Computed values

| Crystal | Symmetry | Case | Method | Remark | Result |
|---|---|---|---|---|---|
| heavily doped SiGe (F-43m) with 3.12% substitution of Si by P ([P] = 7.3×10²⁰ cm⁻³) | - | non-SOC calculation, ordered alloy host at its undoped r2SCAN lattice constants, periodic neutral impurity array | TASK on r²SCAN geometries | not checked against measurements | scattering potential of the dopant for conduction electrons (product of cell volume and r.m.s. matrix element, wave vector change 0.57 Å⁻¹, 0.04 eV from the band edge) 18 eV Å³ |
| carborundum | P63mc | V_C in the Si core of the 90° basal-plane Shockley partial dislocation, 4H polytype, Burgers vector 1/3⟨1-100⟩, line along ⟨11-20⟩, glide plane (0001), core structure: glide set, with the double-period reconstruction, one defect per 12.3 Å of line | HSE06 on r²SCAN geometries | the same calculation in r2SCAN missed its lab check in Si | dislocation binding energy for a Fermi level 0.6 eV above the valence band maximum, positive if attractive 1.39 eV; dislocation binding energy for a Fermi level 2.91 eV above the valence band maximum, positive if attractive 3.00 eV |
| monoclinic gallium sesquioxide | - | native oxygen interstitial, charge +1, at a 3-fold site of O, C1 symmetry, local vibrational mode: the only one, mainly a stretch of O-O | RPBE at r²SCAN's lattice | its lab check passed, but had no case like this | ν_harm 1094 1/cm |
| substitutional F on the O site in amorphous In-Ga-O (In:Ga = 1:5) | - | O site originally coordinated by three Ga atoms at 1.83, 1.95 and 1.95 Å | DD-PBE0 | a learned potential made the glass; not checked against measurements; one site in one model | E_c − ε(+/-) -0.19 eV |
| gas-phase dissociation ZnCpEt⁺ (rearranged) → ZnCp + C2H5⁺ | - | - | ωB97M-V//ωB97X-D3(BJ) | not checked against measurements | ΔE_diss(0 K) 2.69 eV |
| clean (001)-oriented C54 TiSi2 surface | - | surface Ti atom (bonded to H and 8 Si, and to Si of the adsorbate; level with the adsorbate-free surface's top heavy atom) beside reacted SiH2I2 (split into SiH2 (on Si and Ti) and 2 × I (on Ti)), at a coverage of 0.64/nm² | PBEsol ΔSCF on r²SCAN+rVV10 geometries | its lab check passed, but had no case like this; the thin slab distorts; the surface is metastable, as it has a lower form; other products may be lower | Ti 2p3/2 BE shift from the substrate signal 0.46 eV |
| hcp Ru(0001) / Nb-terminated A15 Nb3Al(001) junction | - | lower crystal first, 17:4 ratio of surface cells, max. strain 1.6%, 7° between close-packed directions of adjacent crystals | LAK + Landauer transport | the same calculation in r2SCAN missed its lab check on sharp joins of pure metals; an idealized interface; may not be converged | AR 1.60 fΩ m²; ⟨R⟩ for electrons impinging from the bottom Ru lead 76.9 %; mean interface reflection probability for electrons from the upper Nb3Al 49.0 %; Landauer conductance per unit cross-sectional area 0.3928 ×10¹⁵ S/m² |
| diamond cubic elemental silicon | Fd-3m | palladium at a substitutional site, charge -1, spin 1/2, about C1 symmetry, nucleus: Si with 4 Si at 2.34 to 2.36 Å, 3.88 Å from the atom with the most spin | DD-PBE0 on HSE06 geometries | not the lowest state that a search found; the ground state is unsure | Voronoi spin population of the atom 0.041 electrons |
| CH3CH2C(ads) on Ru(10-11) | - | - | RPBE//rev-vdW-DF2 | the same calculation in rev-vdW-DF2 missed its lab check | formation energy w.r.t. CH4(g) + H2(g) 2.03 eV |
| oxygen vacancy in amorphous InGaZnO4 | - | realization no. 2 of the 168-atom cell | r²SCAN + transition-state theory | a learned potential made the glass; not checked against measurements | lg(D / cm² s⁻¹) at 100 °C for q = +2 -16.8; lg(D / cm² s⁻¹) at 200 °C for q = +2 -13.6; lg(D / cm² s⁻¹) at 300 °C for q = +2 -11.6; lg(D / cm² s⁻¹) at 400 °C for q = +2 -10.2 |
| SiH4 adsorbed on α-quartz SiO2(10-10) with 7.6 vicinal silanols per nm² | - | adsorbed without dissociation, 0.76/nm² | r²SCAN+rVV10 | - | surface distortion energy 0.00 eV; adsorbate deformation energy 0.00 eV; interaction energy of the deformed adsorbate and surface -0.22 eV; E_ads,nl (nonlocal dispersion part of the adsorption energy) -0.13 eV; ΔZPVE upon adsorption 0.04 eV; highest harmonic vibrational frequency of the adsorbate 2245 1/cm |
| β-Si3N4(0001) with 6.0 Cl and 6.0 NH per nm² | - | reaction Cl* + SiMe3(NMe2) → NMe2* + SiMe3Cl (SiMe3(NMe2) = (dimethylamino)trimethylsilane), 1.50 nm² cell | ωB97M-V//r²SCAN+rVV10 with a CCSD(T) cluster correction | r2SCAN+rVV10 missed its lab check on barriers; the saddle covers only part of the step | ΔE‡ relative to the separated reactants 3.33 eV |
| gaseous Se(OMe) | - | name: methoxoselenium | ωB97M-V//ωB97X-D3(BJ) | - | energy of the optimised cation relative to the vertically ionised molecule -0.18 eV; ΔE for anion relaxation from the neutral equilibrium structure -0.19 eV |
| single gallium adatom on a bare GaN(10-10) surface | - | - | PBEsol | the same calculation in r2SCAN+rVV10 missed its lab check on metal adatoms | atomic adsorption energy with respect to the isolated atom (negative means binding) -2.394 eV |
| second transition state (TS2) for breaking the Si-N bond of the Si3N4 model cluster Si(NHSiH3)2(OH)-NHSiH3 with HCl in water | - | 3 further explicit waters, etchant at 1 mol/L, its parts already together, associative path; at this point: Si-N breaks | ωB97M-V/SMD//B3LYP-D4 | - | Wiberg bond index (WBI) for the Si-N bond to the departing group 0.17; IAO atomic charge at the Si centre 1.66 e; IAO charge on the leaving N -0.99 e |
| gaseous Si(CF3)F2 | - | name: difluoro(trifluoromethyl)silicon | PBE0-D3(BJ)//ωB97X-D3(BJ) | not checked against measurements | VIE 10.18 eV; AIE 8.93 eV; EA_v 1.76 eV; VDE (anion) 3.26 eV |
| hydroxylated wurtzite ZnO(0001), with 5.6 bridging OH per nm², after replacing 3.7 OH per nm² by Br | - | 1.08 nm² cell | r²SCAN+rVV10 | the polar slab has an unscreened field | pre-modification mean Bader charge of surface Zn that becomes bonded to 1 added Br 1.30 e; avg. Bader partial charge, surface Zn carrying 1 added Br, after modification 1.25 e; average backbond length to O before the modification for surface Zn bound to 1 of the added Br (intact backbonds only) 1.980 Å; d_bb(Zn–O), mean over intact back bonds, after modification, surface Zn bonded to 1 added Br 1.980 Å |
| gas-phase reaction TiCp(NMe2)3 + NH3 → Ti(NH2)(NMe2)3 + CpH | - | - | r²SCAN-D4//PBE0-D3(BJ) | not checked against measurements; the barrier from the reactants' complex may be much higher | apparent enthalpy barrier of the single step at 298 K, relative to infinitely separated reactants 92.3 kJ mol⁻¹ |
| Cl-covered Nb(110) (0.8 Cl atoms per nm² on the terrace) | - | etch step *Nb + *Cl → NbCl(g) (the Nb is an adatom, and takes Cl from the terrace), in-plane supercell area: 1.23 nm2 | r²SCAN+rVV10 | the open-shell product is less sure | ZPE correction to ΔE_r to the separated products -0.05 eV |
| gaseous Ta(NEtMe)3 | - | name: tris(ethylmethylamido)tantalum | PBE0-D3(BJ)//ωB97X-D3(BJ) | not checked against measurements | VIE 4.83 eV; AIE 4.62 eV |
| Pd3Si-terminated Fe2P-type Pd2Si(0001) / 2.8 O atoms per nm² / Pd3Si2-terminated Fe2P-type Pd2Si(0001) junction | - | layers listed bottom to top, parallel close-packed rows, the two electrodes aligned | r²SCAN + Landauer transport | this method missed its lab check on sharp joins of pure metals; an idealized interface; may not be converged; a lower structure may exist | AR 2.00 fΩ m²; electron reflection coefficient R (mean) 48.8 %; Landauer conductance per unit cross-sectional area 0.2435 ×10¹⁵ S/m² |
| gaseous P(SiH3)3 | - | name: tris(silyl)phosphine | PBE0-D3(BJ)//ωB97X-D3(BJ) | not checked against measurements | VIE 9.29 eV; AIE 8.12 eV |
| gaseous B(SiH3)2⁻ | - | triplet, anion of: bis(silyl)boron | PBE0-D3(BJ)//ωB97X-D3(BJ) | the singlet is spin-contaminated, so the true gap is probably about twice this | E_el(S = 0) − E_el(S = 1) 0.25 eV |
| clean MgO(100) | - | ligand transfer O* + SF4 → O-SF3* + F*, which hands F to a top Mg atom (originally bonded to 5 O), in-plane supercell area: 1.41 nm2 | ωB97M-V//r²SCAN+rVV10 | not checked against measurements | E(TS) − E(adsorbed state) 0.51 eV; saddle-point energy relative to the separated reactants -0.67 eV; reverse activation energy 0.17 eV |